Relaxed structures from a DFT study of interstitial H at the Al core of the 30° Shockley partial in AlSb (F-43m)

They can include metastable forms and reference structures, such as a clean host or a free molecule. Learned potentials proposed many of the starting structures, and made any amorphous part.

The defect in the dipole's cell (Al288HSb288, net moment 1 μB), relaxed in r2SCAN:
577
Lattice="23.3494 -21.4254 1.0394 22.1577 21.4254 -0.9375 0 0 17.4789" pbc="T T T"
Sb 13.611 10.244 -0.402
Al 16.153 11.124 -0.264
Al 31.295 11.151 -0.326
Sb 18.729 6.682 -0.214
Sb 26.309 6.674 -0.178
Al 21.256 7.564 -0.177
Al 28.82 7.566 -0.239
Sb 21.23 10.239 -0.191
Sb 28.791 10.235 -0.239
Al 23.755 11.127 -0.184
Sb 16.183 13.808 -0.236
Al 18.723 14.694 -0.155
Al 26.279 14.698 -0.175
Al 18.794 4.008 -0.143
Al 26.378 4.003 -0.121
Sb 23.76 13.802 -0.144
Sb 18.789 17.372 -0.062
Sb 26.31 17.372 -0.091
Al 16.546 0.446 0.037
Al 24.004 0.437 0.037
Al 21.329 18.281 -0.033
Sb 14.082 -0.478 0.098
Al 14.125 -3.156 0.287
Al 29.266 -3.122 0.25
Sb 31.91 -7.565 0.42
Sb 34.46 -3.919 0.41
Al 11.686 -6.84 0.501
Al 34.443 -6.629 0.523
Sb 11.692 -4.212 0.507
Sb 9.139 -7.622 0.648
Al 6.66 -3.135 0.783
Al 37.022 -3.109 0.899
Sb 6.73 -0.447 0.968
Al 4.272 0.476 1.054
Sb 44.88 -0.463 1.176
Al 42.389 0.452 1.237
Sb 37.257 -0.438 1.345
Sb 4.611 3.139 1.325
Al 7.184 4 1.405
Sb 7.239 6.684 1.498
Al 37.611 4.101 1.601
Sb 37.627 6.755 1.651
Al 9.792 7.54 1.697
Sb 12.435 3.065 1.821
Sb 35.08 3.324 1.796
Al 32.583 7.627 1.806
Sb 32.57 10.284 1.835
Al 12.343 11.162 1.759
Al 14.961 3.995 1.947
Sb 14.909 6.676 1.864
Sb 30.09 6.689 1.94
Sb 17.43 10.243 1.933
Al 30.142 4.018 1.994
Sb 22.525 6.674 2.016
Al 17.444 7.564 1.957
Al 25.044 7.562 2.007
Sb 25.013 10.234 1.997
Al 19.963 11.128 1.992
Al 27.53 11.122 1.954
Sb 19.98 13.805 2.031
Sb 27.525 13.791 1.992
Sb 10.407 -0.662 2.081
Sb 32.713 -0.475 2.122
Sb 20.076 3.114 2.063
Sb 27.646 3.11 2.069
Al 22.594 4.001 2.078
Al 22.509 14.699 2.051
Sb 22.561 17.374 2.144
Al 25.087 18.284 2.12
Sb 25.303 -0.458 2.22
Al 12.793 0.429 2.241
Al 20.24 0.445 2.232
Al 27.809 0.439 2.181
Al 35.034 0.732 2.208
Sb 17.74 -0.451 2.271
Sb 20.4 -18.294 2.395
Al 22.925 -17.388 2.361
Sb 22.994 -14.713 2.442
Al 22.992 -6.687 2.447
Sb 22.93 -4.014 2.373
Al 17.874 -3.123 2.395
Al 25.449 -3.129 2.38
Al 17.983 -13.795 2.502
Al 25.524 -13.823 2.454
Sb 17.981 -11.128 2.531
Sb 25.548 -11.145 2.483
Al 28.081 -10.264 2.532
Al 20.499 -10.244 2.482
Sb 20.473 -7.572 2.463
Sb 28.073 -7.584 2.501
Al 15.422 -6.7 2.541
Sb 15.374 -4.029 2.482
Sb 30.561 -4.016 2.48
Al 33.094 -3.109 2.534
Al 30.606 -6.697 2.581
Al 10.401 -3.256 2.645
Sb 33.165 -11.185 2.688
Al 12.939 -10.285 2.669
Sb 12.926 -7.628 2.701
Sb 35.715 -7.563 2.74
Al 7.878 -6.744 2.849
Sb 7.889 -4.085 2.921
Al 38.266 -6.714 2.979
Sb 38.324 -4.03 3.07
Al 8.18 0.438 3.085
Al 40.888 -3.149 3.171
Sb 3.07 -0.458 3.238
Al 0.584 0.459 3.3
Sb 41.131 -0.473 3.404
Al 38.653 0.439 3.508
Sb 8.497 3.081 3.58
Sb 38.806 3.126 3.75
H 35.072 0.746 3.926
Al 11.075 3.906 3.939
Sb 11.074 6.613 3.912
Al 36.373 7.619 3.86
Al 33.837 4.18 4.004
Sb 33.834 6.817 3.997
Al 13.608 7.546 4.025
Sb 13.612 10.244 3.97
Al 31.308 11.148 4.039
Al 28.826 7.576 4.13
Sb 28.797 10.245 4.129
Al 16.151 11.13 4.107
Sb 16.175 13.816 4.139
Sb 16.258 3.108 4.171
Sb 31.402 3.125 4.177
Al 18.788 4 4.23
Al 26.378 4.004 4.247
Sb 18.724 6.675 4.156
Sb 26.316 6.676 4.189
Al 21.252 7.561 4.194
Sb 21.231 10.237 4.178
Al 23.756 11.129 4.186
Sb 23.767 13.805 4.224
Al 18.716 14.696 4.219
Al 26.289 14.702 4.193
Al 31.508 0.443 4.325
Sb 23.871 3.11 4.273
Sb 18.773 17.375 4.319
Sb 26.339 17.379 4.276
Al 21.313 18.281 4.341
Sb 21.533 -0.453 4.411
Sb 29.025 -0.464 4.41
Al 16.431 0.442 4.429
Al 24.034 0.44 4.394
Sb 24.165 -18.289 4.54
Al 21.657 -3.124 4.547
Sb 13.919 -0.47 4.521
Al 19.162 -17.388 4.598
Al 26.706 -17.388 4.556
Sb 26.782 -14.711 4.642
Al 21.739 -13.818 4.635
Sb 24.261 -7.579 4.641
Al 19.209 -6.688 4.649
Sb 19.148 -4.017 4.579
Sb 26.731 -4.023 4.588
Al 29.256 -3.129 4.632
Sb 19.218 -14.712 4.673
Al 29.325 -13.831 4.713
Sb 21.753 -11.142 4.665
Sb 29.359 -11.146 4.73
Al 24.279 -10.254 4.664
Al 16.721 -10.248 4.727
Sb 16.697 -7.581 4.714
Al 26.789 -6.699 4.671
Al 14.1 -3.139 4.661
Sb 14.214 -11.155 4.826
Al 31.9 -10.263 4.849
Sb 31.914 -7.565 4.792
Sb 34.478 -3.922 4.787
Al 11.642 -6.707 4.876
Al 34.45 -6.635 4.893
Sb 11.605 -4.028 4.886
Sb 9.137 -7.614 5.016
Al 6.706 -3.148 5.149
Al 37.06 -3.132 5.261
Sb 6.918 -0.466 5.281
Al 4.41 0.454 5.393
Sb 44.816 -0.461 5.564
Al 42.322 0.453 5.64
Al 35.124 0.726 5.641
Sb 37.444 -0.491 5.712
Sb 4.633 3.127 5.687
Al 7.197 3.996 5.758
Sb 7.247 6.681 5.859
Al 37.63 4.104 5.964
Sb 37.634 6.758 6.027
Al 9.796 7.539 6.063
Al 12.343 11.163 6.13
Sb 12.403 3.047 6.202
Sb 35.114 3.304 6.152
Sb 14.9 6.662 6.238
Al 32.576 7.637 6.209
Sb 32.567 10.291 6.215
Al 14.943 3.975 6.323
Sb 30.085 6.693 6.31
Al 17.437 7.555 6.326
Sb 17.427 10.236 6.301
Al 27.53 11.119 6.326
Sb 20.081 3.115 6.431
Sb 27.636 3.111 6.44
Al 22.598 4.001 6.448
Al 30.13 4.023 6.354
Sb 22.528 6.673 6.384
Al 25.046 7.56 6.374
Sb 25.013 10.232 6.366
Al 19.961 11.123 6.36
Sb 19.982 13.801 6.397
Sb 27.521 13.787 6.366
Al 22.511 14.698 6.417
Sb 32.886 -0.427 6.495
Sb 22.568 17.374 6.504
Al 25.094 18.288 6.479
Sb 17.765 -0.455 6.592
Sb 25.273 -0.462 6.605
Al 20.26 0.446 6.575
Al 27.768 0.44 6.581
Al 22.914 -17.388 6.735
Sb 22.925 -4.016 6.747
Al 12.645 0.412 6.721
Sb 20.386 -18.294 6.772
Sb 22.989 -14.712 6.814
Al 25.519 -13.817 6.826
Sb 20.471 -7.572 6.838
Al 22.99 -6.689 6.82
Sb 15.377 -4.034 6.834
Sb 30.582 -3.997 6.85
Al 17.876 -3.126 6.753
Al 25.443 -3.131 6.754
Al 17.988 -13.792 6.874
Sb 17.981 -11.126 6.905
Sb 25.548 -11.139 6.853
Al 28.083 -10.257 6.904
Al 20.499 -10.243 6.855
Sb 28.08 -7.576 6.871
Al 15.427 -6.704 6.901
Al 33.12 -3.086 6.907
Al 12.938 -10.287 7.015
Sb 12.929 -7.632 7.013
Al 30.615 -6.684 6.951
Sb 33.167 -11.186 7.057
Sb 35.712 -7.562 7.117
Al 7.874 -6.753 7.224
Al 10.383 -3.255 7.162
Sb 7.873 -4.096 7.318
Al 38.259 -6.708 7.361
Sb 38.307 -4.024 7.472
Al 40.869 -3.139 7.553
Sb 3.107 -0.453 7.551
Al 0.615 0.459 7.628
Al 8.024 0.467 7.564
Sb 10.395 -0.655 7.712
Sb 41.056 -0.46 7.82
Al 38.563 0.48 7.975
Sb 8.465 3.103 7.963
Sb 38.79 3.152 8.141
Al 36.366 7.624 8.233
Al 11.06 3.91 8.318
Sb 11.066 6.616 8.285
Sb 13.612 10.244 8.339
Al 33.845 4.087 8.382
Sb 33.851 6.749 8.361
Al 13.603 7.546 8.395
Al 31.295 11.151 8.412
Sb 16.273 3.109 8.538
Sb 31.38 3.142 8.54
Sb 18.729 6.681 8.525
Al 28.82 7.565 8.506
Sb 21.23 10.239 8.548
Sb 28.791 10.235 8.5
Al 16.153 11.124 8.475
Sb 16.183 13.808 8.505
Sb 23.869 3.107 8.646
Al 18.794 4.007 8.596
Al 26.378 4.002 8.623
Sb 26.309 6.673 8.561
Al 21.256 7.564 8.562
Al 23.755 11.127 8.556
Sb 23.76 13.802 8.595
Al 18.723 14.694 8.584
Al 26.279 14.697 8.564
Sb 26.31 17.372 8.648
Al 31.572 0.483 8.657
Sb 18.789 17.371 8.678
Al 21.329 18.281 8.705
Sb 14.083 -0.478 8.837
Sb 21.499 -0.453 8.791
Sb 29.08 -0.455 8.751
Al 16.547 0.446 8.776
Al 24.005 0.436 8.775
Sb 24.173 -18.29 8.902
Al 26.714 -17.39 8.915
Al 21.646 -3.123 8.919
Al 19.153 -17.386 8.977
Sb 19.216 -14.71 9.047
Sb 26.785 -14.713 9.005
Al 21.737 -13.818 9.008
Sb 21.756 -11.142 9.035
Al 24.28 -10.253 9.035
Sb 24.265 -7.577 9.011
Al 19.198 -6.686 9.021
Al 26.792 -6.694 9.04
Sb 19.135 -4.014 8.951
Sb 26.737 -4.017 8.956
Al 14.125 -3.156 9.027
Al 29.263 -3.123 8.999
Al 29.33 -13.84 9.078
Sb 29.36 -11.153 9.099
Al 16.712 -10.248 9.098
Sb 16.685 -7.579 9.087
Sb 14.197 -11.138 9.197
Al 31.899 -10.264 9.217
Sb 31.91 -7.566 9.163
Al 11.686 -6.84 9.24
Sb 11.692 -4.212 9.246
Sb 34.466 -3.919 9.168
Al 34.443 -6.627 9.267
Sb 9.139 -7.622 9.386
Al 6.66 -3.135 9.522
Al 37.028 -3.07 9.651
Sb 6.73 -0.447 9.707
Al 4.272 0.476 9.792
Sb 44.882 -0.463 9.911
Al 42.391 0.451 9.976
Sb 37.189 -0.406 10.102
Sb 4.611 3.139 10.064
Al 7.184 4 10.144
Sb 7.24 6.684 10.238
Al 37.58 4.089 10.36
Sb 37.623 6.747 10.398
Al 9.792 7.54 10.437
Al 12.343 11.164 10.499
Sb 12.435 3.065 10.56
Sb 35.073 3.264 10.556
Sb 14.91 6.675 10.604
Al 32.58 7.635 10.552
Sb 32.568 10.29 10.574
Al 14.961 3.994 10.686
Sb 30.091 6.687 10.681
Al 17.444 7.563 10.696
Al 25.044 7.562 10.747
Sb 17.43 10.242 10.673
Sb 25.013 10.234 10.737
Al 19.963 11.128 10.731
Al 27.531 11.123 10.694
Sb 27.525 13.791 10.731
Sb 10.407 -0.662 10.821
Sb 20.076 3.114 10.803
Sb 27.647 3.11 10.811
Al 22.594 4.001 10.819
Al 30.148 4.013 10.753
Sb 22.525 6.674 10.755
Sb 19.98 13.805 10.771
Al 22.508 14.699 10.79
Sb 32.741 -0.454 10.87
Al 27.802 0.439 10.928
Sb 22.561 17.375 10.882
Al 25.087 18.285 10.859
Sb 17.74 -0.451 11.01
Sb 25.298 -0.459 10.96
Al 12.793 0.429 10.98
Al 20.241 0.445 10.971
Sb 20.4 -18.295 11.136
Al 22.922 -17.389 11.1
Sb 22.928 -4.015 11.112
Al 17.874 -3.123 11.134
Al 25.447 -3.129 11.12
Sb 22.993 -14.713 11.182
Al 17.977 -13.798 11.246
Al 25.523 -13.824 11.194
Sb 25.547 -11.146 11.222
Al 20.497 -10.245 11.223
Sb 20.472 -7.574 11.203
Sb 28.071 -7.585 11.241
Al 22.991 -6.688 11.187
Sb 15.375 -4.028 11.221
Sb 30.561 -4.015 11.223
Sb 17.979 -11.13 11.271
Al 28.08 -10.264 11.272
Al 15.422 -6.699 11.281
Al 30.603 -6.694 11.322
Al 33.084 -3.082 11.277
Sb 33.166 -11.185 11.428
Al 12.938 -10.283 11.41
Sb 12.926 -7.627 11.44
Al 10.401 -3.256 11.384
Al 35.053 0.724 11.357
Sb 35.716 -7.561 11.482
Al 7.878 -6.744 11.588
Al 38.265 -6.707 11.718
Sb 7.889 -4.085 11.66
Sb 38.326 -4.026 11.809
Al 8.179 0.438 11.825
Al 40.888 -3.145 11.91
Sb 3.071 -0.458 11.976
Al 0.584 0.458 12.037
Sb 41.144 -0.475 12.14
Al 38.653 0.404 12.239
Sb 8.496 3.08 12.32
Sb 38.803 3.103 12.489
Al 36.367 7.622 12.6
Al 11.075 3.906 12.679
Al 33.863 4.19 12.747
Sb 11.074 6.613 12.651
Sb 33.829 6.826 12.737
Sb 13.612 10.244 12.709
Al 13.608 7.547 12.765
Al 16.151 11.131 12.846
Al 31.307 11.152 12.779
Sb 16.259 3.108 12.911
Sb 31.424 3.112 12.918
Sb 18.724 6.675 12.896
Sb 26.316 6.676 12.929
Al 21.253 7.562 12.933
Al 28.827 7.576 12.87
Sb 21.231 10.237 12.918
Sb 28.797 10.245 12.869
Al 23.756 11.129 12.925
Sb 16.176 13.816 12.876
Al 26.289 14.702 12.933
Sb 23.872 3.11 13.013
Al 18.788 4 12.969
Al 26.379 4.003 12.988
Sb 23.767 13.805 12.964
Al 18.716 14.696 12.958
Sb 26.338 17.379 13.016
Al 24.033 0.44 13.135
Al 31.514 0.417 13.074
Sb 18.775 17.374 13.057
Al 21.313 18.281 13.081
Sb 21.533 -0.453 13.152
Sb 29.019 -0.461 13.152
Al 16.431 0.442 13.168
Sb 24.165 -18.289 13.278
Al 19.148 -17.394 13.337
Al 26.706 -17.388 13.295
Sb 19.148 -4.017 13.318
Sb 26.728 -4.025 13.328
Al 21.657 -3.124 13.287
Sb 13.919 -0.469 13.261
Sb 19.216 -14.716 13.412
Sb 26.782 -14.711 13.381
Al 21.736 -13.82 13.374
Sb 21.752 -11.144 13.404
Al 24.277 -10.256 13.403
Sb 24.259 -7.58 13.381
Al 19.209 -6.687 13.389
Al 26.787 -6.699 13.411
Al 14.1 -3.139 13.4
Al 29.25 -3.124 13.37
Al 29.325 -13.831 13.452
Sb 29.36 -11.145 13.47
Al 16.721 -10.246 13.466
Sb 16.697 -7.579 13.453
Sb 31.915 -7.562 13.53
Sb 34.481 -3.911 13.521
Sb 14.215 -11.151 13.566
Al 31.901 -10.26 13.588
Al 11.642 -6.706 13.615
Al 34.448 -6.62 13.629
Sb 11.605 -4.027 13.626
Sb 9.136 -7.611 13.756
Al 6.706 -3.148 13.888
Al 37.064 -3.105 13.994
Sb 6.917 -0.466 14.021
Al 35.11 0.723 13.974
Al 4.409 0.454 14.133
Sb 44.823 -0.462 14.303
Sb 37.421 -0.475 14.445
Al 42.331 0.451 14.373
Sb 4.633 3.127 14.426
Al 7.197 3.996 14.497
Sb 7.247 6.681 14.598
Al 37.606 4.093 14.687
Sb 37.632 6.75 14.76
Al 9.796 7.54 14.802
Sb 12.403 3.047 14.942
Sb 35.118 3.24 14.871
Al 32.574 7.644 14.943
Al 12.343 11.166 14.868
Sb 14.9 6.662 14.977
Sb 30.086 6.691 15.049
Sb 17.427 10.236 15.04
Sb 32.566 10.297 14.956
Al 14.943 3.975 15.062
Al 30.14 4.017 15.078
Sb 22.528 6.674 15.123
Al 17.437 7.556 15.065
Al 25.046 7.561 15.113
Sb 25.013 10.232 15.106
Al 19.961 11.123 15.1
Al 27.53 11.12 15.065
Sb 19.982 13.801 15.137
Sb 27.521 13.787 15.106
Sb 32.958 -0.392 15.216
Sb 20.081 3.115 15.171
Sb 27.641 3.111 15.179
Al 22.598 4.001 15.187
Al 22.511 14.698 15.157
Sb 22.568 17.374 15.244
Al 25.094 18.288 15.219
Sb 17.765 -0.455 15.332
Sb 25.272 -0.462 15.348
Al 20.26 0.446 15.315
Al 27.766 0.44 15.318
Sb 20.387 -18.295 15.507
Al 22.914 -17.388 15.473
Sb 22.925 -4.016 15.487
Al 17.877 -3.126 15.493
Al 25.442 -3.131 15.492
Al 12.645 0.412 15.46
Sb 22.989 -14.712 15.552
Al 17.984 -13.795 15.61
Al 25.519 -13.817 15.565
Sb 17.981 -11.128 15.643
Sb 25.549 -11.139 15.592
Al 28.084 -10.256 15.643
Al 20.498 -10.244 15.594
Sb 20.47 -7.573 15.577
Sb 28.082 -7.574 15.609
Al 15.427 -6.703 15.64
Al 22.989 -6.689 15.56
Sb 15.377 -4.033 15.574
Sb 30.586 -3.993 15.583
Al 33.114 -3.045 15.623
Al 30.616 -6.678 15.687
Sb 33.167 -11.186 15.796
Al 12.938 -10.285 15.753
Sb 12.929 -7.63 15.753
Sb 35.712 -7.559 15.851
Al 10.383 -3.255 15.902
Al 7.874 -6.753 15.965
Al 38.26 -6.708 16.097
Sb 7.873 -4.096 16.058
Sb 38.311 -4.023 16.197
Al 40.871 -3.139 16.291
Sb 3.107 -0.453 16.293
Al 8.023 0.467 16.304
Al 0.615 0.458 16.37
Sb 10.394 -0.655 16.452
Sb 41.068 -0.461 16.556
Al 38.579 0.484 16.662
Sb 8.465 3.103 16.702
Sb 38.794 3.154 16.861
Sb 11.066 6.616 17.024
Al 36.367 7.624 16.96
Al 11.059 3.91 17.057
Al 33.85 4.085 17.061
Sb 33.852 6.748 17.091
Al 13.603 7.547 17.134
Al 31.586 0.479 17.342
Sb 16.273 3.109 17.277
Sb 31.386 3.141 17.274
Sb 23.869 3.108 17.385
Sb 21.499 -0.452 17.532
Sb 29.09 -0.454 17.484
Sb 24.173 -18.29 17.641
Al 19.157 -17.386 17.711
Al 26.714 -17.39 17.655
Sb 26.785 -14.713 17.744
Al 21.738 -13.817 17.746
Sb 24.266 -7.577 17.75
Sb 19.136 -4.014 17.69
Sb 26.739 -4.017 17.694
Al 21.647 -3.123 17.658
Sb 19.217 -14.71 17.783
Al 29.33 -13.84 17.817
Sb 29.36 -11.152 17.837
Sb 21.757 -11.141 17.774
Al 24.281 -10.253 17.774
Al 16.712 -10.248 17.836
Sb 16.685 -7.579 17.826
Al 19.198 -6.686 17.76
Al 26.794 -6.693 17.778
Sb 14.197 -11.138 17.934
Al 31.899 -10.264 17.956
